Simulation summary

* silicon dangling bond (three carbon neighbors) with added oxygen near the interface between SiO2 and the polar faces of 4H-SiC (model 3), 0.7 Å inside 4H-SiC from interface 1, SiO2/4H-SiC on the (0001) Si face: HSE06 (remark: one site in one model; a lower structure may be missing; this method missed its lab check) ε(0/-1) − E_VBM, 4H-SiC 0.82 eV